As on Ga's site at the As core of the 90° Shockley partial in gallium(III) arsenide (GaAs) (F4̄3m) (Burgers vector 1/6⟨112⟩, line along ⟨110⟩, glide plane (111), core structure: glide set, with the double-period reconstruction, one defect per 16.0 Å of line) was studied in DFT (r2SCAN), where its distance from As to its nearest atom (at the core, charge -2) equals 2.42 Å, its Löwdin charge of As (at the core, charge -2) equals 0.18 e, its distance of its best site from the core's centre (charge -2) equals 0.9 Å and its excess Voronoi volume of its best site in the clean core (charge -2) equals 3.0 %.